Computed values

At the r2SCAN level, Co2Si/H-terminated diamond(110) shows an interface energy of 1.15 J/m².
At the r2SCAN level, Hf3Rh5/β-Ga2O3(100) shows an interface energy of -1.51 J/m².
At the r2SCAN level, TaIr/AlN(0001) shows an interface energy of 2.01 J/m².
According to r2SCAN, YPd3/Ge(001) has an interface energy of 0.15 J/m².
According to r2SCAN, Ti2Ga/InP(110) has an interface energy of 0.23 J/m².
At the r2SCAN level, TaRh3/4H-SiC(0001) shows an interface energy of 1.02 J/m².
According to r2SCAN, ScGa2/c-BN(110) has an interface energy of 2.50 J/m².
According to r2SCAN, NbIr/O-terminated diamond(001) has an interface energy of -3.22 J/m².
According to r2SCAN, In/ZnSe(110) has an interface energy of -0.09 J/m².
At the r2SCAN level, YAs/6H-SiC(0001) shows an interface energy of 2.02 J/m².
At the r2SCAN level, TaPt3 on c-BN(001) shows an interface energy of 4.40 J/m².
According to r2SCAN, Ta2Ni on 3C-SiC(001) has an interface energy of 1.65 J/m².
At the r2SCAN level, Hf5Ge3/Ge(110) shows an interface energy of 0.67 J/m².
At the r2SCAN level, Ca on In2AsP(001) shows an interface energy of -3.73 J/m².
At the r2SCAN level, TaNi2Ga/AlGaAs2(110) shows an interface energy of 0.87 J/m².
At the r2SCAN level, Cu/BAs(001) shows an interface energy of 1.10 J/m².